First-principles data

cubic rubidium hexafluorotitanate
functional: DFT (r2SCAN)
elastic constant C11: 29.2 GPa
elastic constant C12: 14.5 GPa
elastic constant C44: 8.5 GPa

Sr₂VO₃(PO₄) (#8)
functional: DFT (r2SCAN)
elastic constant C11: 153 GPa
elastic constant C12: 43.8 GPa
elastic constant C13: 54.2 GPa
elastic constant C22: 97.5 GPa
elastic constant C23: 59.4 GPa
elastic constant C33: 91.5 GPa

BiZr₂Se₆ (#12)
functional: r2SCAN+rVV10
elastic constant C11: 51.7 GPa
elastic constant C12: 17.3 GPa
elastic constant C13: 32.0 GPa
elastic constant C22: 89.4 GPa
elastic constant C23: 28.1 GPa
elastic constant C33: 53.5 GPa

Ti₃MoGa₂ (#65)
functional: DFT (r2SCAN)
elastic constant C11: 235 GPa
elastic constant C12: 79.2 GPa
elastic constant C13: 129 GPa
elastic constant C22: 269 GPa
elastic constant C23: 107 GPa
elastic constant C33: 207 GPa

Zr₂PbC (#194)
functional: DFT (r2SCAN)
elastic constant C11: 233 GPa
elastic constant C12: 77.8 GPa
elastic constant C13: 69.9 GPa
elastic constant C33: 222 GPa
elastic constant C44: 73.4 GPa

HfNbGe₂Sb₂ (#99)
functional: DFT (r2SCAN)
elastic constant C11: 208 GPa
elastic constant C12: 75.6 GPa
elastic constant C13: 64.6 GPa
elastic constant C33: 249 GPa
elastic constant C44: 81.4 GPa
elastic constant C66: 112 GPa

Bi₂MnGeS₆ (#146)
functional: DFT (r2SCAN)
elastic constant C15: 2.7 GPa

CuAuAl (#107)
functional: DFT (r2SCAN)
elastic constant C11: 159 GPa
elastic constant C12: 142 GPa
elastic constant C13: 127 GPa
elastic constant C33: 245 GPa
elastic constant C44: 76.9 GPa
elastic constant C66: 57.6 GPa

Ba₃Zn₄Sn₄ (#71)
functional: DFT (r2SCAN)
elastic constant C44: 29.4 GPa
elastic constant C55: 33.2 GPa
elastic constant C66: 28.3 GPa

LaPd₂O₄ (#88)
functional: DFT (r2SCAN)
elastic constant C16: 31.2 GPa

TiSi (titanium monosilicide) (#63)
functional: DFT (r2SCAN)
elastic constant C11: 227 GPa
elastic constant C12: 69.6 GPa
elastic constant C13: 122 GPa
elastic constant C22: 366 GPa
elastic constant C23: 67.0 GPa
elastic constant C33: 293 GPa

CsTb₂Ag₃Se₅ (#63)
functional: r2SCAN+rVV10
elastic constant C44: 23.8 GPa
elastic constant C55: 23.0 GPa
elastic constant C66: 17.7 GPa

SrMg11Zn (C2/m)
functional: DFT (r2SCAN)
elastic constant C46: 0.3 GPa

TiNbAlC (#187)
functional: DFT (r2SCAN)
elastic constant C11: 337 GPa
elastic constant C12: 90.0 GPa
elastic constant C13: 93.9 GPa
elastic constant C33: 294 GPa
elastic constant C44: 133 GPa

Ca₂Au₂Zn (#71)
functional: DFT (r2SCAN)
elastic constant C44: 20.1 GPa
elastic constant C55: 23.8 GPa
elastic constant C66: 38.6 GPa

Mo₂Rh₃Zn (#123)
functional: DFT (r2SCAN)
elastic constant C11: 466 GPa
elastic constant C12: 113 GPa
elastic constant C13: 187 GPa
elastic constant C33: 345 GPa
elastic constant C44: 154 GPa
elastic constant C66: 83.9 GPa

YbPdPb (#189)
functional: DFT (r2SCAN)
elastic constant C11: 123 GPa
elastic constant C12: 56.2 GPa
elastic constant C13: 64.0 GPa
elastic constant C33: 77.8 GPa
elastic constant C44: 36.1 GPa

Mg₂Pd₉Au (#123)
functional: DFT (r2SCAN)
elastic constant C11: 188 GPa
elastic constant C12: 140 GPa
elastic constant C13: 137 GPa
elastic constant C33: 188 GPa
elastic constant C44: 69.8 GPa
elastic constant C66: 70.1 GPa

Sr4Pt2Zn3 (C2/m)
functional: DFT (r2SCAN)
elastic constant C44: 13.2 GPa
elastic constant C55: 20.5 GPa
elastic constant C66: 21.8 GPa
elastic constant C15: -1.7 GPa
elastic constant C25: -3.2 GPa
elastic constant C35: 8.2 GPa

ZnScInTe₃ (#63)
functional: r2SCAN+rVV10
elastic constant C11: 73.9 GPa
elastic constant C12: 23.6 GPa
elastic constant C13: 12.1 GPa
elastic constant C22: 40.8 GPa
elastic constant C23: 11.4 GPa
elastic constant C33: 72.3 GPa

La₄CuTe₃ (#65)
functional: r2SCAN+rVV10
elastic constant C44: 14.4 GPa
elastic constant C55: 51.8 GPa
elastic constant C66: 16.9 GPa

Zr₄Bi₃ (#220)
functional: DFT (r2SCAN)
elastic constant C11: 196 GPa
elastic constant C12: 49.0 GPa
elastic constant C44: 41.6 GPa

HfZrP₂S₂ (#44)
functional: DFT (r2SCAN)
elastic constant C11: 196 GPa
elastic constant C12: 49.1 GPa
elastic constant C13: 70.4 GPa
elastic constant C22: 338 GPa
elastic constant C23: 70.2 GPa
elastic constant C33: 221 GPa

Hg₃FeO₂F₆ (#166)
functional: r2SCAN+U+rVV10
elastic constant C11: 140 GPa
elastic constant C12: 82.6 GPa
elastic constant C13: 47.6 GPa
elastic constant C33: 114 GPa
elastic constant C44: 13.3 GPa
elastic constant C14: 1.5 GPa